Computed values

Within PET-OMat-S (machine-learned potential), MnFeNi6 in #123 is found to have a wavenumber of the lowest-lying optical phonon at the Brillouin zone centre (negative if imaginary) of 88.80 cm^-1. Hf2GeSiO8 in Imm2 was studied in SevenNet-l3i5 (machine-learned potential), where its volume equals 10.8 Å^3/atom.